DFT results

Compound	Space group	Method	Shear modulus [GPa]	Young's modulus [GPa]	Poisson ratio	Density [g/cm³]	Hydrostatic bulk modulus [GPa]	Universal anisotropy index	measured
GdCuPb	P6$_3$/mmc, No. 194	r²SCAN	43.7	109	0.25	10.3	67.7	0.62	-
Sr$_6$CaSn$_3$N$_2$	Cmmm, No. 65	r²SCAN	31.3	75.0	0.20	4.62	41.3	0.10	-
rhombohedral NiSe	-	r²SCAN	51.3	125	0.22	7.12	73.7	0.26	density 7.114 g/cm³ (γ, millerite type, powder, X-ray)
SbP$_2$	C2/m, No. 12	r2SCAN+rVV10	15.3	39.1	0.28	4.12	23.0	14	-
C$_8$H$_7$Cl$_2$N$_3$S	P$\bar{1}$, No. 2	r2SCAN+rVV10	4.2	11.4	0.34	1.65	11.1	10	-
Er$_2$Co$_3$Ge$_5$	C2/c, No. 15	r²SCAN	64.1	165	0.29	9.20	128	0.49	-
Ag$_2$CdSiSeS$_3$	Cm, No. 8	r²SCAN	16.4	45.1	0.37	4.79	59.0	0.53	-
MgMn$_2$Br$_6$	C2/m, No. 12	r2SCAN+U+rVV10	11.9	30.1	0.27	4.22	19.3	2.6	-